Simulation summary

Compound; Case; Method; Restoring force on the departing fragment at 10.59 fs [eV/Å]; Restoring force on the departing fragment at 22.62 fs [eV/Å]; Restoring force on the departing fragment at 35.52 fs [eV/Å]; Restoring force on the departing fragment at 46.81 fs [eV/Å]; Restoring force on the departing fragment at 61.08 fs [eV/Å]; Restoring force on the departing fragment at 73.75 fs [eV/Å]
reconstructed clean m-HfO₂(001) surface, subsequently with S substituted for O at 11.4 nm⁻²; recoil ejection of Hf from the surface, kick along the outward normal to the Hf atom, which has 2 Hf-O and 5 Hf-S bonds to the surface and lies 1.36 Å below the highest atom, 1.06 nm² cell at 0 K, one trajectory after a recoil of 21.3 eV, the departing fragment being the kicked atoms with any ligands that hung on them, less any that have broken away; r2SCAN molecular dynamics; 4.95; 4.58; 2.92; 2.93; 3.43; 4.33